Q: What does DFT-PBEsol give for Al4CuMo [P4/mmm, no. 123]?
A: The DOS within ~0.4 eV of EF is 0.502 states/eV per atom.

Task: estimate the r2SCAN+SOC result for Se substituting for P (4-fold site) in Ca2Pt7GaP3 [F222] (1 in 12).
Answer: DOS within ~0.4 eV of EF 0.299 states/eV per atom

Q: What does WC give for PtAu3 [C2/m]?
A: The DOS within ~0.4 eV of EF is 0.312 states/eV per atom.

Q: What does DFT-PBEsol give for In2Ni3 [P6_3/mmc, no. 194]?
A: The DOS within ~0.4 eV of EF is 0.622 states/eV per atom, the GH is 59.65 GPa, the modulus of elasticity (Hill average) is 154.4 GPa, the elastic stiffness constant C11 is 227.7 GPa, the elastic stiffness constant C12 is 107.0 GPa and the elastic stiffness constant C13 is 57.91 GPa.

Q: What does rVV10 give for a neutral Mo vacancy (V_Mo) (site 1 of 3) in Re2Mo3S10 [Cm, no. 8] (supercell of 30 atoms) (remark: doubtful: the average over energy may be far from the value at the Fermi level itself, and can even change the other way)?
A: The DOS within ~0.4 eV of EF is 0.316 states/eV per atom.

Task: estimate the DFT-r2SCAN result for Ir-site Ni (Ni_Ir) (next to 6 Al, 2 Ir and 3 Ta) in AlIrTa [P-62m, no. 189] (substituted fraction x = 1/9).
Answer: DOS within ~0.4 eV of EF 0.445 states/eV per atom

Task: estimate the DFT-HSE06 result for Na substituting for Zr in ZrTiIr2Co2Zn2 [P-4m2] (1 in 4).
Answer: DOS within ~0.4 eV of EF 0.274 states/eV per atom

Q: What does DFT (LDA) give for Be-site Si (Si_Be) in CuBe [Pm-3m, no. 221] (substituted fraction x = 1/16)?
A: The DOS within ~0.4 eV of EF is 0.240 states/eV per atom.

Task: estimate the DFT-PBEsol result for Sn-site Bi (Bi_Sn) in SnGaIrCa [Cmc2_1, no. 36] (substituted fraction x = 1/8).
Answer: DOS within ~0.4 eV of EF 0.446 states/eV per atom

Task: estimate the mBEEF result for Sn2Ti2SSe7 [P1, no. 1].
Answer: DOS within ~0.4 eV of EF 0.312 states/eV per atom

Task: estimate the DFT-PBEsol result for Fe-site Co (Co_Fe) (8-fold site) in NiFe3 [P2/m, no. 10] (Co doping level: 8.33%).
Answer: DOS within ~0.4 eV of EF 1.015 states/eV per atom, spin polarization near the Fermi level -34.18 %, total magnetic moment per cell 32.1 μB and maximum local spin moment 2.551 μB

Q: What does BEEF-vdW give for Ni3Pd2Fe2Mn3 [P4mm, no. 99]?
A: The DOS within ~0.4 eV of EF is 0.784 states/eV per atom, the spin polarization near the Fermi level is -43.24 % and the maximum local spin moment is 3.567 μB.

Task: estimate the TM result for ZnIr2Mg3Si2 [P3m1, no. 156].
Answer: DOS within ~0.4 eV of EF 0.254 states/eV per atom

Q: What does HSE12s give for a neutral Hf vacancy (V_Hf) (site 3 of 3) in Zr2Hf3CN4 [R3m, no. 160] (supercell of 30 atoms)?
A: The DOS within ~0.4 eV of EF is 0.182 states/eV per atom.

Q: What does DFT-PBEsol give for a neutral Cu vacancy (V_Cu) in Cu2HfSc3 [P4/mmm, no. 123] (supercell of 24 atoms)?
A: The DOS within ~0.4 eV of EF is 1.086 states/eV per atom.

Task: estimate the DFT-PBEsol result for a neutral Ga vacancy (V_Ga) in Ga2AuPt [P-3m1, no. 164] (supercell of 36 atoms).
Answer: DOS within ~0.4 eV of EF 0.337 states/eV per atom